DFT results

Formula	Symmetry	System	Functional	Remark	Result	lab value
LiRhAl₃	Cmcm	-	r²SCAN+rVV10	-	density 4.59 g/cc; energy relative to competing phases 9 meV atom⁻¹; atomization energy per atom 4.33 eV/atom; total DOS at the Fermi energy 0.23 per eV per atom	-
CdI2-type ZrSe₂	-	-	rev-vdW-DF2	-	density 5.48 g/cc; energy relative to competing phases -90 meV atom⁻¹	density 5.48 g/cm³ (hexagonal)
Pb4Hf3TiO12	Pm	-	r²SCANh	-	E_form -2.71 eV/atom	-
BiScCr₂O₈	F222	-	r²SCAN+U	-	magnetic moment 0.17 μB/atom	-
Hf₃Zr₂Si₄(201) surface	P4₁2₁2	-	r²SCAN	-	electron work function 4.11 eV	-
CaCu2O4	I41/a	-	strained cells' levels (r²SCAN, without spin-orbit coupling)	-	electron DP constant 1.5 eV	-
PdIn₆Sn₂(010) surface	Amm2	-	r²SCAN+rVV10	-	surface energy 0.58 J/m2	-
L21 AgAuZn₂	-	-	r²SCAN	-	magnetic moment 0.00 μB/atom	-
GaGeO3	P-31m	-	Boltzmann equation in the hybrid HSE06	-	HSE06 Boltzmann-transport lattice thermal conductivity anisotropy (highest/lowest direction) at 300 K 1.88; HSE06-BTE phonon thermal conductivity at 300 K, minimised over all directions 23.43 W/(m K); mean phonon Γ/ω (HSE06, 300 K) 1.0 %; average lattice thermal conductivity at 300 K from the Boltzmann transport equation (HSE06) 37.11 W/(m K)	-
Zn₂SiTe₄	I4̄2m	-	Boltzmann equation in r²SCAN	-	average lattice thermal conductivity at 300 K from the Boltzmann transport equation with r2SCAN 5.44 W/(m K); lowest directional κ_L at 300 K (r2SCAN, phonon BTE) 4.70 W/(m K); ratio of maximum to minimum directional lattice thermal conductivity at 300 K from the Boltzmann transport equation with the r2SCAN functional 1.47; mean relative phonon linewidth at 300 K (BTE, r2SCAN) 1.00 %; ratio of coherence conductivity κ_c to total lattice thermal conductivity κ_L at 300 K (BTE with the r2SCAN functional) 1.00 %	-
Dy₃GaO₆	Cmc2₁	-	Boltzmann equation in r²SCAN	-	ratio of coherence conductivity κ_c to total lattice thermal conductivity κ_L at 300 K (BTE with the r2SCAN functional) 5.73 %; ratio of maximum to minimum directional lattice thermal conductivity at 300 K from the Boltzmann transport equation with the r2SCAN functional 1.49; lattice thermal conductivity along the least conductive direction at 300 K (r2SCAN) 4.88 W/(m K); mean relative phonon linewidth at 300 K (BTE, r2SCAN) 1.83 %; average lattice thermal conductivity at 300 K from the Boltzmann transport equation with r2SCAN 5.93 W/(m K)	-
YAlC	Cmcm	-	r²SCAN	-	minimum over directions of the phonon-limited resistivity ρ at 300 K (r2SCAN, with SOC correction if any) 14.20 μΩ-cm	-
SrCaGa₄O₈	Imm2	-	HSE	-	calculated E_gap 4.76 eV	-
Sr2PtGa	R3m	(0001) surface	r²SCAN	-	surface energy 0.25 J/m2	-
Ag₂ZnGeTe₄	I4̄	temperature: 300	Boltzmann equation in PBEsol	-	PBEsol-BTE average phonon linewidth normalized by frequency at 300 K 3.23 %; coherence fraction κ_C/κ_L at 300 K (PBEsol, BTE) 3.95 %	-
Na2CdSnS4	I-4	-	HSEsol	-	magnetic moment 0.00 μB/atom	-
Ag3AsS3	C2/c	-	DD-r²SCANH with spin-orbit coupling	-	DD-r2SCANH minimum direct gap minus fundamental gap 0.08 eV	-
FeCo₃Al₂(102) surface	P4/mmm	-	r²SCAN	-	surface energy 2.59 J/m2	-
Ti₃Re	Fm3̄m	-	r²SCAN	-	maximum on-site magnetic moment 1.08 Bohr magnetons; magnetic polarization J 0.46 T; abs(P(E_F)) 19 %; energy change from FM to the most stable non-FM ordering 38 meV per magnetic atom	-
La₄Re₆O₁₉	I23	-	r²SCAN	only rough, in a semimetal	E_p,mid/E_p,max of the three principal plasma energies 0.64	-
Co₃Al₂B₂	Cmmm	-	r²SCAN, harmonic	-	maximum phonon frequency (r2SCAN) 878 cm^-1; lowest phonon frequency at cell-doubling wave vectors from r2SCAN (negative values denote imaginary modes) 72 cm^-1; first phonon band gap edge ratio from r2SCAN (upper/lower, 1 when there is no gap) 1.13; volumetric lattice heat capacity C_V/V at 298 K from r2SCAN harmonic phonons 3.348 MJ/(m³·K)	-
wurtz-stannite Cu₂CdSiSe₄	-	-	HSE06 with spin-orbit coupling	-	conduction-band density of states mass m_d* on the n-type side 0.17 m₀; calculated smallest vertical gap relative to the band gap E_g 0.00 eV	-
LaMnPN	P4/nmm	-	r²SCAN, from the optical spectrum	-	ħω_p (Drude) 2.15 eV	-
Mg₂CdTe₃(132) surface	Imm2	-	r²SCAN+rVV10	-	surface energy 0.44 J/m2	-